Compound & Symmetry & Functional & net magnetization [μ_B/atom] \\
\hline
Pd5HgSb & P4/mmm, tetragonal & r²SCAN & 0.00 \\
MoBe3B2 & P6/mmm & r²SCAN & 0.00 \\
Mo2O6·H2O & P2_1, monoclinic & r2SCAN+rVV10 & 0.00 \\
BaMgSbAs & Imm2, orthorhombic & r2SCAN+rVV10 & 0.00 \\
CaRhH2 & P4/mmm, tetragonal & r²SCAN & 0.00 \\
ZnP4 & P4_12_12, tetragonal & r²SCAN & 0.00 \\
SrHI & Pnma & r2SCAN+rVV10 & 0.00 \\
TiWB2 & Amm2, orthorhombic & r²SCAN & 0.00 \\